crystal & symmetry & case & functional & remark & result \\
\hline
orthorhombic Cu$_2$SnTe$_3$ & Imm2 & (100)-oriented surface, thickness t = 6.5 Å & r²SCAN+SOC & - & density of states N(E) averaged over approximately E$_F$ ± 0.2 eV 0.334 states/eV per atom \\
Mn2PAs & Pmn21 & (010) surface, 10.6 Å film & DFT-LDA & - & density of states N(E) averaged over approximately E$_F$ ± 0.2 eV 0.635 states/eV per atom; spin polarization near the Fermi level -2.69 %; largest local magnetic moment (spin contribution) 2.893 Bohr magnetons \\
rhombohedral Cr$_8$Ru$_5$ & R$\bar{3}$m & (10$\bar{1}$1)-oriented surface, thickness t = 3.9 Å & GGA-PBEsol & - & density of states N(E) averaged over approximately E$_F$ ± 0.2 eV 1.203 states/eV per atom \\
hexagonal PdPt & P$\bar{6}$m2 & - & HLE17 & - & density of states N(E) averaged over approximately E$_F$ ± 0.2 eV 1.939 states/eV per atom; Fermi-surface average of v$_F$ 2.664 10⁵ m/s \\
ScTi2N3 & Immm & (010) surface, 4.3 Å film & GGA-PBEsol & - & density of states N(E) averaged over approximately E$_F$ ± 0.2 eV 0.473 states/eV per atom \\
monoclinic CoSc$_5$ & C2/m & (100)-oriented surface, thickness t = 15.2 Å & HSE06 hybrid DFT & - & density of states N(E) averaged over approximately E$_F$ ± 0.2 eV 0.885 states/eV per atom \\
hexagonal AsHfPd & P$\bar{6}$2m & (10$\bar{1}$0)-oriented surface, thickness t = 23.0 Å & r²SCAN+SOC & - & density of states N(E) averaged over approximately E$_F$ ± 0.2 eV 0.581 states/eV per atom \\
rhombohedral AgCu$_2$Sn$_4$ & R$\bar{3}$m & (10$\bar{1}$1)-oriented surface, thickness t = 3.7 Å & HSE06 hybrid DFT & doubtful & density of states N(E) averaged over approximately E$_F$ ± 0.2 eV 0.332 states/eV per atom \\
hexagonal MoNi$_2$ & P6/mmm & (10$\bar{1}$0)-oriented surface, thickness t = 10.5 Å & r²SCAN+rVV10 & - & density of states N(E) averaged over approximately E$_F$ ± 0.2 eV 1.038 states/eV per atom \\
BaRh2Zn & R-3m & - & HSEsol & - & density of states N(E) averaged over approximately E$_F$ ± 0.2 eV 0.328 states/eV per atom; Fermi-surface average of v$_F$ 5.148 10⁵ m/s \\
rhombohedral ScSe$_2$Y & R3m & (11$\bar{2}$0)-oriented surface, thickness t = 9.6 Å & HSE06 hybrid DFT & - & density of states N(E) averaged over approximately E$_F$ ± 0.2 eV 0.438 states/eV per atom \\
tetragonal CuHfPdTi & P4mm & - & HSE06 hybrid DFT & - & density of states N(E) averaged over approximately E$_F$ ± 0.2 eV 0.398 states/eV per atom \\